First-principles data

In2AlNAs2 (Imm2), [001], [010] shear strain component = +3.6% / SCAN / density of states within about 0.2 eV of the Fermi energy 0.053 states/eV per atom
FeIrCdPb (P4mm) / DFT (PBEsol) / D_calc 13.74 g/cm³ / mean NN distance 2.788 Å / lattice parameter a 3.198 Å / c lattice constant 6.712 Å / average nearest-neighbor distance at the 14-coordinate Ir site 3.008 Å